DFT results

SnBa8O6(001) surface (I4/mmm, tetragonal) / DFT-r2SCAN (remark: on the Ba2O side of (001), C next to Ba, H to O) / energy of dissociatively adsorbed CH4 with adjacent fragments, using the r²SCAN functional 0.50 eV
Na8HfO6 (R-3), (0001) surface / DFT-r2SCAN (remark: on (0001), C next to Na, H to O) / energy of dissociatively adsorbed CH4 with adjacent fragments, using the r²SCAN functional 0.16 eV
Pt3Th3Sb4(110) surface (I-43d, cubic) / DFT-r2SCAN (remark: on (110), C next to Th, H to Pt and Th) / energy of dissociatively adsorbed CH4 with adjacent fragments, using the r²SCAN functional 0.21 eV
Co2ScB2(001) surface (I4/mmm, tetragonal) / DFT-r2SCAN (remark: on (001), nearest to B and Sc) / energy of dissociatively adsorbed CH4 with adjacent fragments, using the r²SCAN functional -0.55 eV